First-principles data

[DFT (r2SCAN)] Sr2MgWO6 (I4/m, No. 87): static permittivity = 21.0